When Cs5AuBr4 (space group I4/mmm) is calculated with HISS, the computed minimum direct band gap is 3.286 eV.
When Ti2BTe (space group R-3m, no. 166) is calculated with WC, the volume per atom is 16.1 A^3/atom.
When β-cristobalite SiO2 (space group I-42d, no. 122) (under uniaxial strain of -1% in the [110] direction) is calculated with non-SCC DFTB (tight binding), the elastic strain energy is 0.210 meV atom⁻¹ and the uniaxial stress (+ tensile, − compressive) is -0.476 GPa.
When AlNi2Mg (space group P4/mmm, no. 123) is calculated with TM, the volume per atom is 12.6 A^3/atom.
We ran r²SCAN on PtRhMoTa (space group Pmmm, no. 47) and found that its E_form is -0.50 eV per atom.
We ran GGA-PBEsol on InY2Si (space group Amm2, no. 38) and found that its compression modulus is 78 GPa.
When SnWMoTe6 (space group Cm) is calculated with HSE, the computed Eg is 0.00 eV.
We ran LDA on InGeScTe3 (space group C2, no. 5) and found that its volume per atom is 27.3 A^3/atom.